Computed values

## a-InGaZnO$_4$ (low density, 5.24 g/cc), O atom (of a hydroxyl; neighbours Ga at 1.87 Å (which has 4 O), Zn at 2.01 Å (5 O); H at 0.968 Å; 0.97 Å from the defect) at interstitial H (charge -1; as a hydroxyl; nearest metals Ga at 2.4 Å, Zn at 2.5 Å, Ga at 2.6 Å, Zn at 2.6 Å and Zn at 3.0 Å)
r²SCAN results
remark: not checked against measurements; a learned potential made the glass; metals trap two of the electrons, and in HSE06 such forms are almost never as stable as charge +1; includes a lasting rearrangement of the glass; without the cell's charged background, about 0.2 eV higher per unit of positive charge; with the core hole its sign may differ
initial-state O 1s binding energy relative to the average for oxygen in the defect-free film: 0.16 eV
O 1s BE shift (initial state only, same atom, defective minus pristine): 0.34 eV